Q: What does ωB97M-V/SMD//B3LYP-D4 give for the second transition state in the aqueous cleavage of the Sc-O bond of Sc(OH)$_2$(H$_2$O)-OSc(OH)$_2$(H$_2$O) (a cluster model of Sc$_2$O$_3$) by H$_2$O$_2$ (keeping its O-O bond) (3 further explicit waters, etchant at 1 mol/L, a path on which the metal first binds the new group; at this point: H transfer)?
A: The Sc-O WBO (bond to leaving group) is 0.49 and the IAO atomic charge on the departing O atom is -0.82 e.